Calculated properties

Formula	Symmetry	System	Functional	Remark	Result
H-terminated Si(100)-(2×1) (initially one H per dimer atom) with 3.4 H atoms per nm² replaced by Cl	-	recoil ejection of SiCl from the surface, center-of-mass impulse on SiCl along the outward normal, with its Si atom 1.96 Å below the highest atom and 3 Si-Si bonds to the substrate, cell area 1.18 nm², T = 0 K	HSE06 on r2SCAN geometries	the same calculation in r2SCAN missed its lab check on differences between elements' cohesive energies	frozen-atom removal energy (to take neutral SiCl far away with every atom frozen) 6.34 eV
C	Fd-3m	Frank partial of interstitial type, Burgers vector 1/3⟨111⟩, line along ⟨110⟩, fault plane (111), core structure: 5/7 ring, with every atom fourfold, dipole array with cores 13 Å apart	DFT (r2SCAN)	not checked against measurements	core energy (core radius b) 2.867 eV/Å; line energy (core, elastic and stacking fault parts) 3.856 eV/Å; prelogarithmic elastic factor 1.253 eV/Å; excess volume per unit length 1.9 Å³/Å
B4 zinc oxide	-	calcium dopant on a zinc site (CaZn), charge state 0, orientational average	HSE06 (partly with r2SCAN force constants) + T-matrix and Boltzmann transport	the same calculation in r2SCAN missed its lab check	lattice thermal conductivity at 300 K (1e17 defects/cm³) 54.1 W/(m K); lattice thermal conductivity at 300 K (1e18 defects/cm³) 54.0 W/(m K); lattice thermal conductivity at 300 K (1e19 defects/cm³) 52.6 W/(m K); lattice thermal conductivity at 300 K (1e20 defects/cm³) 44.2 W/(m K); lattice thermal conductivity at 300 K (1e21 defects/cm³) 23.6 W/(m K)
shorted capacitor of wurtzite Al0.67Sc0.33N (0001) on Pt(111) and under Al(111)	-	8 cation planes thick, ordered alloy with zigzag chains of the rarer cation, fcc Pt and fcc Al strained to fit the film, abrupt single-domain model, at the bottom electrode	TASK on r2SCAN+rVV10 geometries	the same calculation in r2SCAN+rVV10 missed its lab check; an electrode reconstructed; includes any change in the interface's bonding	change in the electron barrier on polarization switching (pointing away from the electrode minus toward it) -0.54 eV
gaseous CN	-	name: cyano radical	B2GP-PLYP-D3(BJ)//ωB97X-D3(BJ)	not checked against measurements	vertical ionization energy 14.24 eV; vertical electron affinity 3.99 eV; anion vertical detachment energy 4.00 eV
gaseous Ru(EtCp)Me(CO)2	-	name: dicarbonyl(ethylcyclopentadienyl)(methyl)ruthenium	ωB97X-D3(BJ)	-	Hirshfeld charge on the Ru atom 0.33 e; Hirshfeld charge on the ethylcyclopentadienyl ligand -0.01 e; Hirshfeld charge on the methyl ligand -0.19 e; Hirshfeld charge on each carbonyl ligand -0.07 e
organosilicate glass (SiCOH) with 25% of the bridging O atoms replaced by CH₂ (Si₃₂C₁₆O₄₈H₃₂ supercell)	-	reaction Si-O + HCl → Si-Cl + H-O of one molecule with one Si-O bond, for one representative 1.62 Å Si–O bond, attacked Si coordinated by 3 O and 1 C, leaving O by 2 Si, Si–O–Si angle 142°	r2SCAN+rVV10	not checked against measurements; the glass is a bond-switching model	energy of the molecule beside the bond before it reacts (relative to the free gas and the empty glass) -0.24 eV
YAl₃N₄	Cm, No. 8	arsenic dopant on an aluminum site (AsAl), ordered-alloy cell, site 2a, N coordination number 4, mean interatomic distance to these N atoms 1.96 Å	r2SCAN with HSE06 band edges	a charge may not be stable	lowest stable charge -3 e
H₂/m-HfO₂(-111) adsorption system, fluorinated surface with 18.3 fluorine atoms/nm²	-	undissociated, 0.76 molecules/nm²	RPBE-D3//r2SCAN+rVV10	not checked against measurements; the surface is metastable, as it has a lower form	adsorption energy (negative if bound) -0.08 eV
2H-tungsten disulfide	-	hydrogen dopant on a sulfur site (HS)	hybrid DFT (HSE06)	this method missed its lab check	transition level above valence band (+1/0) 0.24 eV; transition level below conduction band (+1/0) 1.35 eV; transition level above valence band (0/-1) 0.96 eV; transition level below conduction band (0/-1) 0.63 eV
amorphous 4:2:3 indium-gallium-zinc oxide	-	O atom (bonded to 2 In and 1 Ga at 1.81 to 2.24 Å), defect-free, melt-quenched sample 4	LAK on r2SCAN geometries	such values missed their lab check; a learned potential made the glass	quadrupole coupling C_Q of ¹⁷O 4.24 MHz
SiH₃OC(CH₃)(CHC(CH₃)(O))_ad → acac_ad + SiH₃_ad on RuSi(110) (CsCl prototype, Ru/Si termination)	-	acac: acetylacetonate	harmonic transition-state theory on rev-vdW-DF2	this method missed its lab check on barriers; a lower, chelated state may have been missed; it probably has a faster way to split	log10 of the forward rate constant in s⁻¹ (200 °C) 4.3; log10 of the forward rate constant in s⁻¹ (300 °C) 5.9; log10 of the forward rate constant in s⁻¹ (400 °C) 7.0
copper incorporated at one Al lattice site 5.3 Å beneath the Al₃Ta(110) surface (Al-terminated)	-	-	BEEF-vdW on rescaled rev-vdW-DF2 geometries	the same calculation in rev-vdW-DF2 missed its lab check on pure metals	substitution energy (Cu taken from solid Cu, Al returned to solid Al) 0.54 eV
V_O in amorphous In-Ga-O (In:Ga = 1:2 at. ratio)	-	realization no. 3 of the 180-atom cell	HISS + transition-state theory with r2SCAN prefactors	a learned potential made the glass; not checked against measurements; the highest saddle's energy is only estimated	activation energy of the defect's diffusivity (charge +2, 100 to 400 °C) 1.07 eV; log10 of the diffusivity's Arrhenius prefactor in cm²/s (charge +2, 100 to 400 °C) -1.0
COH adsorbed on Sc/Si-terminated ScSi(010) (axes c < a < b)	-	-	optB88-vdW//rev-vdW-DF2	the same calculation in rev-vdW-DF2 missed its lab check; the program warned about an electronic state; some starts fell apart, so it may be short-lived	formation energy (against CH4(g), H2O(g) and H2(g)) 1.99 eV
isolated Cu atom on free-standing monolayer 1H-MoS₂ containing a tilt grain boundary of misorientation angle 21.8° made of 5- and 7-membered rings with S-S homoelemental bonds	-	-	rev-vdW-DF2 on r2SCAN+rVV10 geometries	the same calculation in r2SCAN+rVV10 missed its lab check	binding energy (at its deepest site, against the free atom, positive if bound) 3.16 eV; energy relative to the free atom (at the transition state for passing through) -2.88 eV; energy relative to an adatom on the pristine sheet (at its deepest site) -1.80 eV; energy relative to an adatom on the pristine sheet (at the transition state for passing through) -1.53 eV
complex of two neighboring N_S defects, one in each S plane, in free-standing single-layer 2H-MoS₂	-	-	hybrid DFT (HSE06)	a charge is only barely stable	most stable charge with Fermi level in mid gap 0.00 e; highest stable charge 0.00 e; lowest stable charge -2 e
reaction Mo(C6H6)2* + O* → Mo(cyclo[CCHCHCHCHCH])(C6H6)* + OH* on Mo(110) precovered with 9.1 O per nm²	-	surface cell area 1.75 nm²	harmonic transition-state theory on r2SCAN+rVV10//rev-vdW-DF2	the same calculation in rev-vdW-DF2 missed its lab check on clean surfaces' barriers; the barrier may be far too high, as the path may not begin at the reactant's lowest pose; may be too fast, as any rise to the separated fragments isn't counted	log10 of the forward rate constant in s⁻¹ (200 °C, per site at unit coverages) -8.3; log10 of the forward rate constant in s⁻¹ (300 °C, per site at unit coverages) -4.6; log10 of the forward rate constant in s⁻¹ (400 °C, per site at unit coverages) -2.0
a-SiBCN containing 8 at.% H (Si₂₈B₂₄N₅₄C₈H₁₀ cell)	-	reaction Si-N + HF → Si-F + H-N of one molecule with one Si-N bond, for a single 1.8 Å bond selected for its low transition-state energy, attacked Si coordinated by 3 N and 1 C, leaving N by 3 Si at 100° and 107° to that bond	rev-vdW-DF2 on r2SCAN+rVV10 geometries	barely checked against measurements; the glass is a bond-switching model; this glass's gap and easiest reactions may be those of defects; probably about 0.2 eV too low, to judge by coupled cluster on molecules; the attacked bond doesn't fully break	transition-state energy (relative to the free gas and the empty glass) -0.29 eV; activation barrier (from the molecule's lowest state beside the bond) 0.55 eV
a-In-Zn-O (cation ratio In:Zn = 1:1)	-	metal atom (of those within 4 Å) whose 1s level changes most at interstitial H (charge +1)	LAK ΔSCF on r2SCAN geometries	not checked against measurements; a learned potential made the glass; most sites include a lasting rearrangement of the glass	scatter (1σ) of the core-level In 3d binding-energy shift (over 8 sites where that is In) 0.14 eV
clean Ru(0001) surface	-	pentakis(dimethylamido)tantalum adsorbed on a full inhibitor layer of acetylacetone (enol) (bound by Hacac → C5H7O2* + ½ H2; 2.5 per nm²), less one molecule per cell,, 1.57 nm² supercell, gas pressure 10 Pa	transition-state theory on rev-vdW-DF2//r2SCAN+rVV10	not checked against measurements; with estimated vibrations	log10 of the equilibrium fractional coverage by the intact molecule, ignoring reactions (250 °C) -7.7
reaction Ti(CH3CH(CH2)O)(CH3CH(CH3)O)* → Ti(CH3CH(CH3)O)* + CH3CH(CH2)O* on Si/Ti-terminated C54-TiSi2(131) (axes a < b < c)	-	-	rev-vdW-DF2	the barrier may be too low, as DFT didn't follow the whole path	Ti-O distance in the transition state (breaking bond) 3.86 Å; magnitude of the transition state's imaginary frequency (rigid slab) 96 cm-1; net Bader charge on the adsorbate in the transition state -0.77 e; zero-point correction to the forward barrier -0.02 eV
amorphous In-Ga-Zn oxide (In:Ga:Zn = 1:2:1)	-	18 In atoms, defect-free, quenched sample 3	HSE06 on r2SCAN geometries	such values missed their lab check, which had only other elements; a learned potential made the glass	mean size of the quadrupole coupling C_Q of ¹¹⁵In (over all) 232 MHz; mean size of the quadrupole coupling C_Q of ¹¹⁵In (over the 7 bonded to 5 O) 230 MHz; mean size of the quadrupole coupling C_Q of ¹¹⁵In (over the 11 bonded to 6 O) 234 MHz
amorphous InGaZnO4 (cooled at 270 K/ps)	-	In atom (neighbours O at 2.10, 2.16, 2.22, 2.23, 2.24 and 2.27 Å; nearest metal Zn at 3.09 Å; 5.0 Å from the defect) at an O vacancy (charge +1; the missing O was bonded to 2 In, 1 Ga and 1 Zn; nearest metals Ga at 1.9 Å, Zn at 2.0 Å, In at 2.2 Å, In at 2.3 Å and In at 3.7 Å)	HSE06 on r2SCAN geometries	a learned potential made the glass; it may ionize in a larger cell; this form is never the stable one in HSE06	net s spin on the atom (in its PAW sphere) 0.009 electrons; net p spin on the atom (in its PAW sphere) 0.003 electrons; net d spin on the atom (in its PAW sphere) 0.001 electrons